Calculated properties

r2SCAN + transition-state theory run on O vacancy in amorphous Ga–Zn–O with a cation ratio Ga:Zn of 1:5, number of atoms: 150, sample index: 1 (remark: a learned potential made the glass; not checked against measurements) finished: log10 of the defect's diffusivity in cm²/s (charge +2, at 100 °C) = -20.5, log10 of the defect's diffusivity in cm²/s (charge +2, at 200 °C) = -16.5, log10 of the defect's diffusivity in cm²/s (charge +2, at 300 °C) = -13.8, log10 of the defect's diffusivity in cm²/s (charge +2, at 400 °C) = -12.0
r2SCAN+rVV10 run on unsupported (001) nanosheet comprising 6 cationic layers of t-HfO₂ (P42/nmc), 1 adsorbed HCl per face per 25 Å² surface unit cell, indices based on a 3.6 × 3.6 × 5.2 Å unit cell (remark: not checked against measurements; the film left that phase as it relaxed, and what it became depends on the search) finished: spacing between cation layers 1 and 2 (counted from the surface, mean of both faces) = 2.619 Å, spacing between cation layers 2 and 3 (counted from the surface, mean of both faces) = 2.640 Å, spacing between cation layers 3 and 4 (counted from the surface, mean of both faces) = 2.636 Å
HISS run on interstitial O near the interface of amorphous Al2O3 on amorphous In3GaZn2O8, 1.4 Å into the amorphous Al2O3 from interface 2, bonded to 1 Al + 2 O at charge +2, bonded to 3 Al + 1 In at charge -2 (remark: one site in one model; includes a wider rearrangement of the stack; the same calculation in HSE06 missed its lab check) finished: transition level above valence band of amorphous In3GaZn2O8 (0/-2) = 1.95 eV
HSE06 on r2SCAN geometries run on a-In-Zn-O (cation ratio In:Zn = 5:1), O atom (bonded to 4 In; 3.13 Å from the defect) at interstitial H (charge -1; as H on metal; nearest metals In at 1.8 Å, In at 1.9 Å, In at 2.1 Å, Zn at 3.1 Å and In at 3.4 Å) (remark: such values missed their lab check; a learned potential made the glass; the structure isn't a minimum in HSE06; usually not the lowest form at this charge) finished: quadrupole coupling C_Q of ¹⁷O = 2.54 MHz
LAK on r2SCAN geometries run on amorphous phase of In-Ga-Zn-O with 3:2:1 cation stoichiometry, O atom (bonded to 3 In and 1 Zn at 2.11 to 2.32 Å), melt-quench model no. 3, without defects (remark: such values missed their lab check; a learned potential made the glass) finished: quadrupole coupling C_Q of ¹⁷O = -3.07 MHz
rev-vdW-DF2 run on P(CH₃)₂ adsorbed on Al/Cu-terminated η2-CuAl(001) (axes b < c < a) (remark: this method missed its lab check) finished: formation energy (against CH4(g), PH3(g) and H2(g)) = -0.60 eV
RPBE on r2SCAN geometries run on AlOs [Pm-3m, cubic], vacancy-mediated aluminum self-diffusion, matrix self-diffusion (remark: not checked against measurements; activation energies built on it missed their lab check) finished: migration barrier (in all three dimensions) = 3.50 eV
rev-vdW-DF2//r2SCAN+rVV10 run on CuCl(110), ligand transfer Cl* + Hdmae → dmae* + HCl (dmae = 2-dimethylaminoethoxide), which hands dmae to a top Cu atom (originally bonded to 3 Cl), 1.60 nm² cell (remark: not checked against measurements; the product has a lower form; the whole slab distorted, so it may not be the real surface) finished: reaction energy (from the separated reactants to the separated products) = 1.01 eV, desorption energy of the gaseous product = 0.42 eV
PBEsol on HSE06 geometries run on rutile GeO₂ [P4₂/mnm, tetragonal], Mn_Ge, charge -1, spin 2, about D2h symmetry, nucleus: Ge with 6 O at 1.85 to 1.93 Å, 2.86 Å from the atom with the most spin, mean of 2 alike finished: quadrupole coupling eQVzz/h of ⁷³Ge = -19.5 MHz, net spin on the atom (in its Voronoi cell) = 0.007 electrons
r2SCAN+rVV10 run on Ag_n cluster (n = 6) on silylated α-cristobalite SiO₂(101) (OSiMe3 coverage 2.4 nm⁻², OH coverage 2.4 nm⁻²), most stable configuration found, no reaction with the surface (remark: this method missed its lab check; an atom lies within the surface; may include a change of the surface itself; includes the cost of raising sunken adatoms to the surface; the program warned about an electronic state) finished: energy to detach one atom as an isolated adatom = 2.08 eV
r2SCAN with semicore states run on amorphous In-Ga-Zn oxide (In:Ga:Zn = 2:1:2), O atom (bonded to 1 In and 3 Zn at 2.00 to 2.19 Å), defect-free, quenched sample 7 (remark: such values missed their lab check; a learned potential made the glass) finished: quadrupole coupling C_Q of ¹⁷O = -2.55 MHz
HSE run on bixbyite In₂O₃, N_O-Hᵢ associate, spin state with total moment 1 μB for defect charge +1 and 0 μB for defect charge 0, metastable form of the defect at charge +1 (remark: one charge is never the lowest (negative U)) finished: mass-weighted displacement ΔQ between the charge states (+1/0) = 2.37 amu^½ Å, largest displacement of an atom between the charge states (+1/0) = 0.15 Å
GGA-PBEsol run on α-Al₂O₃, vanadium hopping between interstitial positions, path: the lowest for long-range travel along one line, charge +2 (remark: the supercell may bias an open shell's anisotropy; not checked against measurements) finished: slope of the migration barrier with tensile biaxial strain in the (001) plane = -119 meV/%, slope of the migration barrier with tensile strain under uniaxial stress along [100] (minimum over orientations) = -67 meV/%, slope of the migration barrier with tensile strain under uniaxial stress along [100] (maximum over orientations) = -20 meV/%
HSE run on monoclinic ZrO₂ [P2₁/c, monoclinic], Ni_Zr, charge -2, spin 1, about C1 symmetry, nucleus: O with 3 Zr at 2.11 to 2.21 Å and 1 Ni at 2.21 Å, 2.21 Å from the atom with the most spin finished: net p spin on the atom (in its PAW sphere) = 0.021 electrons
transition-state theory on r2SCAN+rVV10 with PBEsol's prefactor run on single Mg adatom at a type-A step edge (square microfacet) of Pt(111) (remark: this method missed its lab check on barriers; the slab's magnetism may be an artefact) finished: rate per path of hopping along the step's foot (25 °C) = 260000 s⁻¹, rate per path of hopping along the step's foot (100 °C) = 7.8e+06 s⁻¹, rate per path of hopping along the step's foot (250 °C) = 3.8e+08 s⁻¹, rate per path of hopping along the step's foot (400 °C) = 3.3e+09 s⁻¹
r2SCAN+rVV10 + harmonic transition-state theory on rescaled r2SCAN geometries and vibrations run on IrO₂ [P4₂/mnm, tetragonal], boron hopping between interstitial positions, fastest direction: [001] (remark: not checked against measurements; most of the impurity would be trapped at vacancies, so a measured diffusivity would be lower) finished: log10 of the diffusivity in m²/s (100 °C) = -27.0, log10 of the diffusivity in m²/s (400 °C) = -17.7, log10 of the diffusivity in m²/s (800 °C) = -13.3, activation energy of diffusion (Arrhenius slope at 400 °C) = 1.55 eV, log10 of the diffusion prefactor D0 in m²/s (400 °C) = -6.0
DD-r2SCAN run on InP, W_In, μ_tot(q = +1) = 2 μB, μ_tot(q = 0) = 1 μB finished: mass-weighted displacement ΔQ between the charge states (+1/0) = 1.36 amu^½ Å, largest displacement of an atom between the charge states (+1/0) = 0.04 Å
r²SCAN run on amorphous phase of In-Ga-Zn-O with 2:1:3 cation stoichiometry, Ga atom (bonded to 4 O; 2.91 Å from the defect) at interstitial H (charge +1; as a hydroxyl; nearest metals Ga at 2.2 Å, Zn at 2.4 Å, Zn at 2.6 Å, Ga at 2.9 Å and In at 2.9 Å) (remark: not checked against measurements; a learned potential made the glass; without the cell's charged background, about 0.2 eV higher per unit of positive charge; with the core hole its sign may differ) finished: initial-state Ga 1s binding-energy shift (relative to its element's mean in the defect-free film) = -0.05 eV, initial-state Ga 1s binding-energy shift (relative to the same atom without the defect) = 0.15 eV
RPBE//rev-vdW-DF2 run on HI adsorbed on Cl-precovered Rh(111) with 6.0 Cl atoms per nm², lateral cell area: 1.01 nm² (remark: the same calculation in rev-vdW-DF2 missed its lab check on clean surfaces; an adsorbed state may be short-lived) finished: change in adsorption energy from the clean surface (positive if weaker) = 0.14 eV
PBE0-D3(BJ)/SMD//B3LYP-D4 run on the aqueous oxidation of the Ga-As bond of Ga(OH)2(H2O)-AsH2 (a cluster model of GaAs) by HO2⁻, 3 further explicit waters, etchant at 1 mol/L, multistep oxidation (remark: this method missed its lab check; includes the metal's uptake of water; the metal may hold too few waters) finished: Gibbs energy of the third intermediate relative to the separated reactants (with the bond whole and a new group other than water on the metal after the oxidant has split, 25 °C) = -266.6 kJ/mol, Gibbs energy of the fourth transition state relative to the separated reactants (Ga-As breaks and 2 H transfers, 25 °C) = -258.8 kJ/mol
r²SCAN run on a-In-Ga-O (cation ratio In:Ga = 1:5), O atom (bonded to 1 In and 2 Ga; 3.15 Å from the defect) at an O vacancy holding one H (charge +1; as H on metal; the missing O was bonded to 3 Ga; nearest metals Ga at 1.8 Å, Ga at 1.9 Å, Ga at 2.2 Å, Ga at 3.6 Å and Ga at 3.8 Å) (remark: such values missed their lab check; a learned potential made the glass) finished: quadrupole coupling C_Q of ¹⁷O = 5.43 MHz, field-gradient asymmetry η = 0.59
LDA on r2SCAN+rVV10 geometries run on unsupported 3-cation-layer (111) slab cleaved from ferroelectric o-Hf₀.₅Zr₀.₅O₂ (Pca21), P ∥ c, alt. Hf/Zr planes, O swapped for 2 F on both sides, 4× per side per 45 Å² (remark: not checked against measurements; includes the effect of the field from its faces' net charge; it may have no barrier to the lower form; only metastable) finished: energy relative to the bulk monoclinic (P21/c) phase and free HF and H2O at 0 K = -430.0 meV per cation
PBE0-D3(BJ)//ωB97X-D3(BJ) run on pre-reactive complex in the gas-phase insertion reaction of BCl₃ with GeH₂ to give BCl₂GeH₂Cl, S = 0 (remark: not checked against measurements) finished: enthalpy at 298 K relative to the separated reactants = -86.6 kJ/mol
HSE06 ΔSCF on r2SCAN geometries run on a-Ga-Zn-O (cation ratio Ga:Zn = 2:1), Ga atom (with a share of the trapped electrons; neighbours O at 1.89, 1.89 and 1.92 Å; nearest metal Ga at 2.51 Å; 1.46 Å from the defect) at an O vacancy (charge 0; the missing O was bonded to 2 Ga and 1 Zn; nearest metals Ga at 1.5 Å, Ga at 1.6 Å, Zn at 3.3 Å, Ga at 3.3 Å and Ga at 3.5 Å) (remark: not checked against measurements; a learned potential made the glass) finished: core-level Ga 2p binding-energy shift (relative to its element's mean in the defect-free film) = -0.73 eV